We ran harmonic transition-state theory on optB88-vdW//rev-vdW-DF2 on the reaction CHCCHCHC* → CCHCHC* + CH* on Ir(111) (remark: the same calculation in rev-vdW-DF2 missed its lab check on barriers; no saddle, as the path falls straight to the products) and found that its log10 of the forward rate constant in s⁻¹ (200 °C) is 2.8, its log10 of the forward rate constant in s⁻¹ (300 °C) is 4.5, its log10 of the forward rate constant in s⁻¹ (400 °C) is 5.8 and its log10 of the backward rate constant in s⁻¹ (300 °C, per site at unit coverages) is 2.0. When the insertion reaction Pt(CH$_3$)$_2$(CO)$_2$ + SiH$_2$ → Pt(SiH$_2$CH$_3$)(CH$_3$)(CO)$_2$ in the gas phase is calculated with ωB97X-D3(BJ), the Hirshfeld charge on the Pt in the product is 0.18 e and the Hirshfeld charge on the Si in the product is 0.16 e. We ran r2SCAN on an O atom (neighbours Ga at 1.92 Å (which has 4 O), Ga at 1.99 Å (4 O), Ga at 2.07 Å (5 O), Zn at 2.16 Å (4 O)) in amorphous In-Ga-Zn oxide (In:Ga:Zn = 1:3:2) (defect-free, quenched sample 5) (remark: not checked against measurements; a learned potential made the glass) and found that its initial-state O 1s binding-energy shift (relative to its element's mean in the defect-free film) is 0.73 eV. We ran PBEsol on antisite mixing between the sublattices of Al$_4$Ca (#139) (long-range order parameter 0.75, where 1 is ordered and 0 random) (remark: the lattice partly rebuilt itself on relaxing; a cell changed shape, which a film might not allow) and found that its root-mean-square displacement of the atoms from their lattice sites is 0.70 Å and its largest principal strain against the perfect crystal at equal volume (in any cell, uncertain by up to 2 points) is 3.6 %. When an isolated 0.62 nm thick (001) slab of Ru$_2$Si (#62) (10 atomic layers, both faces Si-terminated and cut 0.24 Å above the next Ru layer, 300 K, current along [010]) is calculated with PBEsol + non-self-consistent spin-orbit coupling on rescaled r2SCAN geometries (remark: not checked against measurements), the ballistic conductance per width is 4.99 G₀/nm, the ballistic conductance per cross-sectional area is 0.630 ×10¹⁵ S/m², the ratio to the bulk's ballistic conductance per area is 0.865 and the ratio to the bulk's conductivity (at the same constant relaxation time) is 0.692. We ran r2SCAN on an In atom (bonded to 5 O; 3.69 Å from the defect) at an O vacancy (charge +2; the missing O was bonded to 1 In, 1 Ga and 2 Zn; nearest metals Zn at 2.0 Å, Ga at 2.1 Å, In at 2.3 Å, Zn at 2.8 Å and Zn at 3.0 Å) in non-crystalline In–Ga–Zn oxide with [In]:[Ga]:[Zn] = 5:1:6 (remark: such values missed their lab check, which had only other elements; a learned potential made the glass) and found that its quadrupole coupling C_Q of ¹¹⁵In is 366 MHz and its field-gradient asymmetry η is 0.43. We ran r2SCAN on an H-occupied O vacancy in amorphous Ga-Zn oxide with Ga:Zn = 2:1 (charge 0, with H bonded to Ga at 1.63 Å, Ga at 1.84 Å, and 2.65 Å from the nearest O) (remark: a learned potential made the glass) and found that its Bader charge of H is -0.44 e. When the reaction RuO4 → RuO3* + O* at a full inhibitor layer of isopropanol (bound by iPrOH → C3H7O* + ½ H2; 5.0 per nm²) on clean (100) surface of TiN (1.78 nm² cell, gas at 10 Pa) is calculated with transition-state theory on rev-vdW-DF2//r2SCAN+rVV10 (remark: not checked against measurements; from a constrained structure, not a true saddle; its electronic state is in doubt; other bonds change too; with estimated vibrations), the Arrhenius activation energy of the reaction from the adsorbed state (250 °C) is 0.80 eV, the log10 of the rate constant of the reaction from the adsorbed state in s⁻¹ (250 °C) is 5.4, the log10 of the reverse rate constant in s⁻¹ (250 °C) is 11.4 and the log10 of the forward rate per site in s⁻¹, ignoring the reverse reaction (250 °C) is 4.2. We ran r2SCAN+rVV10 on the reaction AlCl3(g) → AlCl2* + Cl* (dissociative adsorption; AlCl2 goes to the N atom and Cl to the Ga atom) at two bonded surface atoms (bare Ga and bare N) on GaN(11$\bar{2}$0) (clean surface) (1.14 nm² cell) (remark: its k-points omit Γ, so the gap may be too wide) and found that its highest occupied level of the slab (before the step, relative to vacuum) is -6.20 eV and its lowest unoccupied level of the slab (before the step, relative to vacuum) is -3.12 eV. We ran r2SCAN+rVV10 on lone Ta atom on a substrate-free pristine 1H-WS$_2$ single layer (at the transition state for passing through) and found that its distance from the sheet's mid-plane is 0.60 Å, its Bader charge of Ta is 1.45 e, its Hirshfeld moment of Ta is 0.17 μB, its net spin moment is 1 μB, its shortest Ta-S distance is 2.29 Å and its shortest Ta-W distance is 2.54 Å. We ran HISS on V_O near the a-ZrO$_2$/a-SiO$_2$ interface (2.0 Å into the amorphous ZrO2 from interface 1, total charge +1, reaction: H in the O vacancy → the vacancy + H on a nearby anion) (remark: one path at one site in one model; not checked against measurements) and found that its forward barrier is 3.01 eV. When InGaZnO$_4$:Sb (R3m) at a doping concentration of 4.9×10²⁰ cm⁻³ (4% of Ga replaced) (crystal with Ga and Zn in separate layers, periodic array of neutral dopants, at the undoped r2SCAN lattice, no spin-orbit coupling) is calculated with TASK on r2SCAN geometries (remark: not checked against measurements), the computed mean energy of the impurity band in the gap (above the valence band edge) is 1.96 eV, the computed bottom of the impurity band in the gap (above the valence band edge) is 1.83 eV, the computed top of the impurity band in the gap (above the valence band edge) is 2.00 eV, the filling of the impurity band in the gap is 100 %, the share on Sb of the impurity band in the gap is 32 % and the share on Sb's neighbors of the impurity band in the gap is 48 %. We ran DD-PBE0 on an O vacancy in amorphous In-Zn oxide (In:Zn = 1:2) (156-atom sample no. 5) (remark: a learned potential made the glass; not checked against measurements; the highest saddle's energy is only estimated) and found that its long-range migration barrier from the deepest site (charge +2) is 1.12 eV. We ran PBE0-D3(BJ)//ωB97X-D3(BJ) on the process NiHI(g) + e⁻ → NiH(g) + I⁺(g) + 2e⁻ (remark: not checked against measurements; includes a large, rough spin-orbit shift) and found that its thermochemical threshold energy at 0 K is 12.70 eV. When the reaction 2 Ni(acac)2(g) + SiHCl3(g) + 15 H2(g) → Ni2Si(s) + 10 C2H4(g) + 3 HCl(g) + 8 H2O(g) (acac: acetylacetonate) is calculated with RPBE//rev-vdW-DF2 (remark: this method missed its lab check, putting depositions too far uphill), the electronic reaction energy is -0.86 eV, the reaction free energy with each gas at 1 bar (200 °C) is -3.37 eV, the reaction free energy with each gas at 1 bar (300 °C) is -4.24 eV and the reaction free energy with each gas at 1 bar (400 °C) is -5.04 eV. When a Ga atom (bonded to 5 O at 1.90 to 1.99 Å) in amorphous In-Ga-Zn oxide (In:Ga:Zn = 2:1:2) (defect-free, quenched sample 4) is calculated with HSE06 on r2SCAN geometries (remark: such values missed their lab check; a learned potential made the glass; the sign means little, as η is near 1), the quadrupole coupling C_Q of ⁷¹Ga is -8.3 MHz. We ran HSE06-D3(BJ)//r2SCAN+rVV10 on the etch step (*Ge)2(*GeH)GeF + HCl(g) → (*Ge)(*GeH)GeClF + *GeH (HCl breaking the Ge-Ge back bond) on (2×1) Ge(100) with one hydrogen atom chemisorbed on each atom of the surface dimers (1.28 nm² cell) (remark: not checked against measurements) and found that its adsorption energy before reaction (negative if bound) is -0.43 eV and its reaction energy (from the separated reactants to the product) is -0.07 eV. When Ru_2 supported on Si(100)(2×1)-F, two F per dimer (one on each dimer atom) (lowest form found, including any reaction with the surface) is calculated with r2SCAN+rVV10 (remark: an atom lies within the surface; it reacts with the surface, and a lower structure may well be missing), the shortest Ru-Ru distance within the cluster is 3.11 Å, the shortest distance to a surface Si atom is 2.26 Å, the net Bader charge on the cluster is -2.04 e, the net Hirshfeld spin moment on the cluster is 0.0 μB and the adhesion energy against the free cluster frozen in this shape (positive if bound) is 9.28 eV. We ran r2SCAN ΔSCF on an O atom (neighbours Zn at 1.94 Å (which has 5 O), Zn at 2.01 Å (4 O), In at 2.13 Å (5 O), Zn at 2.14 Å (4 O); 2.44 Å from the defect) at interstitial H (charge -1; as H on metal; nearest metals Zn at 1.6 Å, Zn at 1.7 Å, Ga at 2.7 Å, In at 2.9 Å and In at 3.3 Å) in amorphous InGaZnO4 (cooled at 3 K/ps) (remark: not checked against measurements; a learned potential made the glass; usually not the lowest form at this charge; without the cell's charged background, about 0.2 eV higher per unit of positive charge) and found that its core-level O 1s binding-energy shift (relative to its element's mean in the defect-free film) is -0.78 eV. We ran LDA on wurtzite AlN with carbon and oxygen impurities occupying 2.08% and 2.08% of the anion sublattice, respectively (stress-free, Al48CN46O cell, single domain) (remark: not checked against measurements) and found that its piezoelectric constant e33 is 1.47 C/m², its piezoelectric constant e31 is -0.69 C/m², its piezoelectric constant e15 is -0.34 C/m² and its piezoelectric constant e31,f of a clamped film is -1.15 C/m². When the aqueous cleavage of the Si-N bond of Si(NHSiH3)2(OH)-NHSiH3 (a cluster model of silicon nitride) by HF with H3PO4 (3 further explicit waters, etchant at 1 mol/L, its parts already together, associative path) is calculated with r2SCAN-D4/SMD//B3LYP-D4 (remark: this method missed its lab check), the Gibbs energy of the third intermediate relative to the separated reactants (adduct, 25 °C) is -36.4 kJ/mol, the Gibbs energy of the fourth intermediate relative to the separated reactants (adduct, 25 °C) is -18.6 kJ/mol, the Gibbs energy of the fourth transition state relative to the separated reactants (Si-O breaks, 25 °C) is 26.7 kJ/mol, the Gibbs energy of the fifth intermediate relative to the separated reactants (adduct, 25 °C) is -11.4 kJ/mol, the Gibbs energy of the sixth intermediate relative to the separated reactants (adduct, 25 °C) is -14.0 kJ/mol and the Gibbs energy of the fifth transition state relative to the separated reactants (Si-N breaks, 25 °C) is 0.4 kJ/mol. We ran r2SCAN+rVV10 on an inhibitor layer of methoxytrimethylsilane (bound by SiMe3(OMe) → SiC4H11O* + ½ H2) on bare Ru(0001) (1.57 nm² cell) (remark: this method missed its lab check on layers' densities and losses; a molecule has in effect broken) and found that its reaction energy per added molecule (from 0.6 to 1.3 per nm²) is -1.46 eV, its reaction energy per added molecule (from 1.3 to 1.9 per nm²) is -1.47 eV, its reaction energy per added molecule (from 1.9 to 2.5 per nm²) is -0.69 eV and its reaction energy per added molecule (from 2.5 to 3.2 per nm²) is 1.07 eV. When F substituting for Co in an off-center position in CoSi$_2$ (#225) is calculated with PBEsol + defect scattering theory (remark: not checked against measurements), the residual resistivity in the dilute limit is 21.2 μΩ cm per at.%. When a clean β-Si$_3$N$_4$(0001) slab is calculated with r2SCAN on r2SCAN+rVV10 geometries (remark: the surface is metastable, as it has a lower form), the electronic dielectric constant (in the middle of a thin slab, along its normal) is 4.3. We ran rev-vdW-DF2 on the reaction between adsorbed Al(N(CH3)2)3 and adsorbed RuCl2(CO)3 yielding Al(N(CH3)2)3Cl and RuCl(CO)3 adsorbates on aluminum-terminated RuAl(100) (remark: this method puts whole depositions too far uphill) and found that its reaction energy (each species adsorbed separately) is -0.90 eV. We ran r2SCAN+rVV10 on one Rh atom on free-standing pristine monolayer 1H-WS2 (at the transition state for passing through) and found that its distance from the sheet's mid-plane is 0.53 Å, its Bader charge of Rh is 0.04 e, its Hirshfeld moment of Rh is 0.32 μB, its net spin moment is 1 μB, its shortest Rh-S distance is 2.28 Å and its shortest Rh-W distance is 2.41 Å. We ran transition-state theory on rev-vdW-DF2//r2SCAN+rVV10 on the reaction O-[C2H5]* + MoCl5 → O-MoCl4* + [C2H5]Cl at a full inhibitor layer of iodoethane (bound by EtI + H* → C2H5* + HI; 4.5 per nm²) on a-Al$_2$O$_3$ with an OH site density of 7.2 sites/nm² (1.11 nm² cell, gas at 10 Pa) (remark: not checked against measurements; from a constrained structure, not a true saddle; one patch of a glass that a learned potential made; the slab has a lower form; with estimated vibrations) and found that its log10 of the net rate per site in s⁻¹, ignoring competing reactions (250 °C) is -20.1, its log10 of the net rate per site in s⁻¹, ignoring competing reactions (400 °C) is -16.2 and its log10 of the net rate per site in s⁻¹, ignoring competing reactions (550 °C) is -13.7. We ran PBEsol on rutile TiO2 with 1 Al for Ti and 1 Cl for O in 8 formula units (lowest arrangement found, stress-free, space group Cm) (remark: not checked against measurements) and found that its lowest zone-center optical phonon (24-atom cell, no LO-TO splitting) is 62 cm-1 and its highest zone-center optical phonon (24-atom cell, no LO-TO splitting) is 790 cm-1. When an O atom (bonded to H and C, and to Ti of the surface) of intact adsorbed EtOH on pristine C54 TiSi$_2$(001) (coverage 0.64 per nm²) is calculated with RPBE ΔSCF on r2SCAN+rVV10 geometries (remark: not checked against measurements; the thin slab distorts; the surface is metastable, as it has a lower form), the core-level O 1s binding-energy shift (relative to O bonded to H and C in gaseous EtOH, after adding the adsorbate-free surface's work function) is -1.03 eV. We ran HISS on interstitial C (C$_{\mathrm{i}}$) in baddeleyite-type HfO$_2$ (net spin 1 μB at charge -3 and 0 μB at charge -4, in a metastable form at charge -4) (remark: one charge is never the lowest (negative U); the same atoms are lower as another defect; the host also self-traps holes; such barriers missed their lab check, and real ones can be far lower) and found that its Marcus capture barrier (hole capture at charge -4) is 2.18 eV. We ran ωB97M-V//ωB97X-D3(BJ) on the gas-phase dissociative ionization e⁻ + Ga(SiMe3)Cl2 → GaCl2⁺ + SiMe3 + 2 e⁻ (remark: not checked against measurements) and found that its thermochemical threshold energy at 0 K is 11.31 eV. When the reaction Si-Si + H2 → Si-H + H-Si of one molecule with one Si-Si bond in hydrogenated a-SiC containing 42 atom % H (Si$_{40}$C$_{44}$H$_{60}$ supercell) (at one 2.28 Å bond picked as typical, with the attacked Si bonded to 2 C and 2 Si, and the leaving Si to 3 C and 1 Si at angles of 103°, 112° and 117° to the bond, with the molecule beside it, before it reacts) is calculated with r2SCAN+rVV10 (remark: the glass is a bond-switching model), the distance from the attacked Si to the leaving Si is 2.28 Å, the distance from the attacked Si to the molecule's attacking H is 5.30 Å, the distance from the molecule's attacking H to the transferred H is 0.75 Å and the distance from the leaving Si to the transferred H is 5.41 Å.